Computed values

Compound	Space group	Case	Functional	Density of states within about 0.2 eV of the Fermi level [states/eV per atom]	Energy relative to the unstrained cell [meV/atom]	Uniaxial stress, positive in tension [GPa]
Ba5AuZn4	P4/mmm	+0.75% uniaxial strain along [100]	hybrid DFT (HSE06)	0.807	0.285	0.257